Computed values

1. Cr4ZnC2P [P-6m2], (11-20) surface, 7.2 Å film: PBEsol surface energy γ 2.51 J m-2
2. NiMn5 [P-62m], (10-10) face, 7.4 Å thick film: MACE-MPA-0 (machine-learned potential) surface energy γ 2.40 J m-2